{"compound": "Sb2Se2Te", "system": "sheet, -3% biaxial strain in its plane", "method": "r2SCAN", "electron affinity χ [eV]": 4.2}
{"compound": "lead zirconium bromide (PbZrBr6)", "system": "isolated sheet, both in-plane lattice constants changed by -1.5%", "method": "LDA", "electron affinity χ [eV]": 4.3}